{"compound": "InAl5P3Sb3", "space_group": "P3m1", "method": "HSE", "compression modulus [GPa]": 66}
{"compound": "intermetallic HfTiPt2W2", "space_group": "Imm2", "method": "HSE", "compression modulus [GPa]": 226}
{"compound": "scandium molybdenum nitride ScMoN3", "space_group": "Cmcm", "method": "GGA-PBEsol", "compression modulus [GPa]": 168}
{"compound": "BaSr5S2Se4", "space_group": "C2/m", "method": "HISS", "compression modulus [GPa]": 47}
{"compound": "Sc3InGaN5", "space_group": "Imm2", "method": "PET-OMAD-S (machine-learned potential)", "compression modulus [GPa]": 198}
{"compound": "intermetallic LiYAl4", "space_group": "P-3m1", "method": "GGA-PBEsol", "compression modulus [GPa]": 65}
{"compound": "Ag2ScGaSSe3", "space_group": "P1", "method": "GGA-PBEsol", "compression modulus [GPa]": 56}
{"compound": "magnesium cadmium mercury telluride Mg2CdHgTe4", "space_group": "I-4", "method": "GGA-PBEsol", "compression modulus [GPa]": 39}
{"compound": "vanadium arsenide VAs2", "space_group": "C2/m", "method": "GGA-PBEsol", "compression modulus [GPa]": 135}
{"compound": "manganese nickel oxide MnNi2O6", "space_group": "P-31m", "method": "rVV10", "compression modulus [GPa]": 76}
{"compound": "Ga2BiSbO8", "space_group": "Immm", "method": "MACE-MPA-0 (machine-learned potential)", "compression modulus [GPa]": 168}
{"compound": "ZrTeHBr", "space_group": "R3m", "method": "DFT-LDA", "compression modulus [GPa]": 42}